Simulation summary

Ca2VO4 (space group I-42d), ferromagnetic order by PBEsol+U -> net magnetization 0.14 μB/atom
Ta7Co (space group Im-3m), using the V7Co cell parameters by r²SCAN+rVV10 -> net magnetization 0.03 μB/atom
Y2CoAuO6 (space group R-3) by M06-SX -> net magnetization 0.20 μB/atom
Rb2CuNiCl6 (space group P-3m1), ε_biax = +2% in the (0001) plane by PBEsol -> net magnetization 0.20 μB/atom
Co3Al2 (space group P4/mmm) by OFR2 -> net magnetization 0.44 μB/atom
BiCrCl6 (space group C2), parallel magnetic moments by HISS -> net magnetization 0.38 μB/atom
HgCoC4N4Se4 (space group I-4) by WC -> net magnetization 0.21 μB/atom
NpSn3 (space group P4/mmm), +1.5% biaxial strain in the (100) plane by MGGAC -> net magnetization 0.00 μB/atom
Y3CoAlS7 (space group P6_3) by HSE06 (remark: doubtful: the run may have ended in a false, metastable or unconverged electronic or spin state) -> net magnetization 0.08 μB/atom
Pb2VMo2Se10 (space group P-3m1) by OFR2 -> net magnetization 0.08 μB/atom
Fe5Co6In (space group Immm), -0.8% biaxial strain in the (001) plane by HISS -> net magnetization 2.09 μB/atom
Pt7Ni4 (space group P-1), (010)-plane biaxial strain: +2%, cell clamped out of plane by PBEsol -> net magnetization 0.46 μB/atom
ZnRhF6 (space group P3) by PBEsol -> net magnetization 0.12 μB/atom
ε-Co3N, ε_biax = -1.5% in the (11-20) plane by PBEsol (remark: doubtful) -> net magnetization 0.60 μB/atom
Eu5Pb2P6 (space group Pbam) by PBE+U -> net magnetization 2.68 μB/atom
GdMgAsO (space group P4/nmm) by LC-ωPBE -> net magnetization 1.75 μB/atom
Co2PtNi8 (space group C2/m) by r2SCAN -> net magnetization 0.89 μB/atom
SrYFe2O5 (space group P4/mmm) by OFR2 -> net magnetization 0.85 μB/atom
C14H16Cu2N8S4 (space group P-1), at 0.5 gigapascals by rVV10 -> net magnetization 0.05 μB/atom
Cr4CoGaS8 (space group F-43m) by BEEF-vdW -> net magnetization 0.99 μB/atom
CuMnO2 (space group P-1), +1% uniaxial strain along [100] by PBEsol+U -> net magnetization 0.00 μB/atom
SrFe2Se6 (space group P-31m), at 0.5 gigapascals by PBEsol (remark: doubtful: the cell's symmetry or starting geometry may have kept it from a lower structure) -> net magnetization 0.18 μB/atom
Mg2FeCu3 (space group R-3m) by r2SCAN (remark: not the ground state) -> net magnetization 0.44 μB/atom
Co3Cu3Sn2 (space group Pmmm) by rev-vdW-DF2 -> net magnetization 0.12 μB/atom
CrAu4 (space group I4/m), 120° spin spiral by LDA -> net magnetization 0.00 μB/atom
V4FeS4 (space group I4/m) by r2SCAN -> net magnetization 0.19 μB/atom
CrMnCo4Al2 (space group R-3m) by HSE06 -> net magnetization 1.12 μB/atom
FeCoC (space group P2/m), 90° spin spiral by LDA -> net magnetization 0.00 μB/atom
cubic perovskite CsMnCl3 by LDA+U -> net magnetization 0.00 μB/atom
MnIn12 (space group Im-3), at 2 GPa by vdW-DF-cx -> net magnetization 0.26 μB/atom
Co4PtNiAl2 (space group Cmmm) by PBEsol -> net magnetization 0.68 μB/atom
MnNbSe3 (space group P2_1/m) by rVV10 -> net magnetization 0.00 μB/atom